Computed values

1. Hf5ZrN6 in C2/m, (100) slab, 14.5 Å film: r²SCAN workfunction 3.56 eV
2. ZnAg3 in P63/mmc, (0001) surface, 9.3 Å film: GGA-PBEsol workfunction 4.72 eV
3. L12 Fe3Ni in Pm-3m, (111) slab, 8.1 Å film: GGA-PBE workfunction 4.99 eV
4. CuSnO2 in P4mm, isolated sheet, 3 layers: PBE+D2 (remark: doubtful) workfunction 5.01 eV
5. NaBi, (110) film, about 12 Å thick ({100} on the underlying cubic axes): PBE+rVV10L workfunction 3.58 eV
6. Bi3SbTe6, neutral Sb-on-Te antisite (site 1 of 6) in a sheet, 20-atom cell: GGA-PBE (remark: doubtful) workfunction 5.25 eV
7. InSn in C2/m, (010) slab, 11.3 Å film: AM05 workfunction 3.89 eV
8. SrPdCdGa2 in P4/nmm, (110) slab, 4.4 Å film: revPBE workfunction 2.48 eV